DFT results

LDA gives F substituting for H in LiNiH3 (Pm-3m) (1 in 24) (remark: doubtful: it includes the strain energy of another functional's geometry) a substitution energy of -2.2 eV.
r2SCAN predicts that a substitutional chromium impurity at the silicon site in Zr₂Si (I4/mcm) (1 in 8) has a substitution energy of 4.0 eV.
r2SCAN gives In substituting for Si (8-fold site) in Sc2Pt4AlSi3 (P-4m2) (1 in 12) a substitution energy of 1.0 eV.
PET-OMAD-S (machine-learned potential) predicts that a substitutional hafnium impurity at the lanthanum site in Al₄La (Immm) (1 in 5) has a substitution energy of 1.8 eV.
HSE06 gives a substitutional vanadium impurity at the molybdenum site in Chevrel-phase Mo₃Te₄ (1 in 12) a substitution energy of -0.1 eV.
AM05 predicts that Co substituting for Ni in Ni2GaO4 (I41/amd) (1 in 8) (remark: doubtful: it includes the strain energy of another functional's geometry) has a substitution energy of -0.7 eV.
optB88-vdW gives As substituting for Nb in D022 NbAl3 (I4/mmm) (1 in 9) (remark: doubtful: it includes the strain energy of another functional's geometry) a substitution energy of 3.1 eV.
r2SCAN gives Sr substituting for Ba in BaN6 (P21/m) (1 in 4) a substitution energy of 0.2 eV.
HSE06 gives a substitutional hydrogen impurity at the oxygen site (site 3 of 8) in SiO₂ (P1) (1 in 32) (remark: doubtful: it includes the strain energy of another functional's geometry) a substitution energy of 6.7 eV.
rVV10 predicts that a substitutional antimony impurity at the tin site (site 2 of 2) in Sn₂MoNbS₈ (Pmm2) (1 in 4) has a substitution energy of 0.3 eV.
r2SCAN predicts that Zn substituting for In in InAlP2 (I-42d) (1 in 8) has a substitution energy of 1.1 eV.
r2SCAN predicts that Pb substituting for As in SrPd2SnAs (Cmme) (1 in 6) has a substitution energy of 0.8 eV.
HSE06 gives a substitutional copper impurity at the palladium site in PdYMg₂ (Cmcm) (1 in 6) a substitution energy of 1.7 eV.
MACE-MPA-0 (machine-learned potential) predicts that a substitutional tantalum impurity at the hafnium site in Bi₅HfLa₃ (P6₃/mcm) (1 in 4) has a substitution energy of 1.3 eV.
HSE06 predicts that Cd substituting for Al in τ-MnAl (P4/mmm) (1 in 16) (remark: doubtful) has a substitution energy of 0.6 eV.
r²SCAN+SOC gives a substitutional gold impurity at the molybdenum site (11-fold site) in Al₈Mo₃ (C2/m) (1 in 9) a substitution energy of 1.1 eV.
PET-OMAD-S (machine-learned potential) gives a substitutional zinc impurity at the gallium site (site 1 of 3) in SnGa₄Pd₃Ba₂ (C222) (1 in 12) a substitution energy of 0.3 eV.
HSE06+D3(BJ) predicts that I substituting for Te in Nb2Te (P4/nmm) (1 in 8) has a substitution energy of 0.8 eV.
PBEsol predicts that a substitutional aluminum impurity at the germanium site in chalcopyrite CdGeAs₂ (I4̄2d) (1 in 10) has a substitution energy of -0.3 eV.
r²SCAN+rVV10 predicts that a substitutional boron impurity at the carbon site (site 4 of 4) in NbTa₃Ti₄C₈ (P1̄) (1 in 16) (remark: doubtful: it includes the strain energy of another functional's geometry) has a substitution energy of 0.6 eV.
SevenNet-l3i5 (machine-learned potential) gives a substitutional vanadium impurity at the zirconium site in Mo₃Zr₃N₄ (R32) (1 in 12) a substitution energy of 0.7 eV.
HSE06 predicts that Al substituting for Si in TiRuSi (Pnma) (1 in 8) has a substitution energy of 1.3 eV.
r²SCAN+SOC predicts that a substitutional gallium impurity at the boron site (site 1 of 3) in Mo₂VNbB₄ (Amm2) (1 in 12) (remark: doubtful: it includes the strain energy of another functional's geometry) has a substitution energy of 2.9 eV.
r2SCAN predicts that a substitutional manganese impurity at the copper site in Cu₂Pd₅Sb (Fmmm) (1 in 8) has a substitution energy of -0.7 eV.
HSE06 predicts that N substituting for C (5-fold site) in CaC2-III (C2/m) (1 in 16) (remark: doubtful: it includes the strain energy of another functional's geometry) has a substitution energy of -1.1 eV.
HSE06 predicts that Br substituting for Se in CdZn4S4Se (I-4m2) (1 in 5) (remark: doubtful: it includes the strain energy of another functional's geometry) has a substitution energy of 1.8 eV.
r2SCAN predicts that a substitutional indium impurity at the silicon site (next to 4 Ge) in Sn₃Ge₈Si₃ (P1) (1 in 6) has a substitution energy of 0.1 eV.
AM05 gives Ag substituting for Zn (next to 4 Al and 8 Zn) in Zn3Al (P4/mmm) (1 in 24) (remark: doubtful: it includes the strain energy of another functional's geometry) a substitution energy of -0.2 eV.
r²SCAN+SOC gives a substitutional tin impurity at the phosphorus site in GaBPSb (P3m1) (1 in 9) (remark: doubtful) a substitution energy of 2.2 eV.
rev-vdW-DF2 predicts that Mo substituting for V in VCrB2 (Amm2) (1 in 7) (remark: doubtful: it includes the strain energy of another functional's geometry) has a substitution energy of 1.0 eV.
HSE06 predicts that a substitutional arsenic impurity at the antimony site in AlIn₃P₃Sb (Pm) (1 in 4) has a substitution energy of -0.8 eV.
MACE-MPA-0 (machine-learned potential) predicts that a substitutional germanium impurity at the bismuth site in Sc₂SbBi (Pbcm) (1 in 8) has a substitution energy of 0.4 eV.